{"formula": "Ga-site Al with added H close to the a-SiO2/a-InGaZnO4 interface", "case": "0.3 Å into the amorphous InGaZnO4 from interface 1", "xc": "r²SCAN", "remark": "one site in one model; not checked against measurements", "binding energy (positive if bound) relative to interstitial H 6.0 Å into the amorphous InGaZnO4 (Fermi level at the VBM of amorphous InGaZnO4) [eV]": 0.09, "binding energy (positive if bound) relative to interstitial H 6.0 Å into the amorphous InGaZnO4 (Fermi level at mid-gap of amorphous InGaZnO4) [eV]": 0.09, "binding energy (positive if bound) relative to interstitial H 6.0 Å into the amorphous InGaZnO4 (Fermi level at the CBM of amorphous InGaZnO4) [eV]": 0.09}